First-principles data

compound; case; functional; remark; adsorption energy penalty vs. the clean surface (positive = weaker binding) [eV]
NH2NH adsorbed on Ru(0001) precovered with 1.3 (EtCp) per nm²; 1.59 nm² cell; rev-vdW-DF2; "this method missed its lab check on clean surfaces; the clean surface's cell may differ in width"; 0.23
MoO2Cl2 adsorbed on Mo(110) precovered with 10.7 Si per nm²; 1.12 nm² cell; optB88-vdW//rev-vdW-DF2; "the same calculation in rev-vdW-DF2 missed its lab check on clean surfaces; an adsorbed state may be short-lived; it may split as it lands"; 2.79
adsorbed O atom on O-precovered Rh(111), precoverage 7.6 × 10¹⁴ cm⁻²; slab area 1.57 × 10⁻¹⁴ cm² per cell; RPBE//rev-vdW-DF2; "the same calculation in rev-vdW-DF2 missed its lab check on clean surfaces; the search may have missed a lower arrangement of the layer; the clean surface's cell may differ in width"; 0.92